With DFT (r2SCAN), we obtain for forsterite (Mg2SiO4) (Pnma) (remark: no self-trapped carrier was found) a self-trapping energy of the electron polaron of 0.00 eV.

Calculations on NaTi2O3 (P-3m1) with DFT (r2SCAN) yield a modulus of rigidity of 86 GPa and a modulus of elasticity of 214 GPa.

With DFT (r2SCAN), we obtain for the (011) surface of CoAs (Pnma) a surface formation energy of 1.03 J/m^2.

With hybrid DFT (HSE06), we obtain for CdK₂O₂ (#60) a calculated smallest direct gap of 2.84 eV.

Calculations on Ca15MgBi8I8 (Pc) with r2SCAN+rVV10 yield a bulk elastic modulus of 29 GPa.

With HSE06, as a correction to r2SCAN+rVV10, we obtain for TiTeO₅ (010) (#14) an ionization energy of the lowest-energy surface (HSE06) of 9.46 eV and a depth of the HSE06 conduction band minimum below the vacuum level of 5.81 eV.

Calculations on HfRh2Pt6 (P-31m) with DFT (r2SCAN) yield a largest atomic magnetic moment of 0.57 μB, a saturation magnetic polarisation Js of 0.00 T, an unsigned degree of spin polarisation at EF of 0.00 % and a lowest energy among non-FM spin configurations, referenced to FM of -12 meV per magnetic atom.

Calculations on TcNb₁₅C₁₆ (#229) with DFT (r2SCAN) yield a bulk elastic modulus of 314 GPa.

Calculations on Cd₅Mg₃O₈ (#166) with the study of doping limits (r2SCAN, against HSE06's band edges) yield a p-type doping limit relative to the valence band maximum of 0.07 eV and an n-type Fermi-level pinning position below the conduction band edge of -0.70 eV.

Calculations on Mo₇CrTlRb₇Sb₈O₄₈ (#8) with DFT (r2SCAN) yield a magnetic moment of 0.00 μB per atom.

Calculations on Al₃Ga₃Au₄Ag₂O₁₂ (#12) (no spin) with hybrid DFT (HSE06) yield a calculated energy band gap of 1.83 eV.

Calculations on GaRe3N6 (P6322) with DFT (r2SCAN) yield a ρ of 10.94 g cm⁻³ and an E_coh of 5.58 eV atom⁻¹.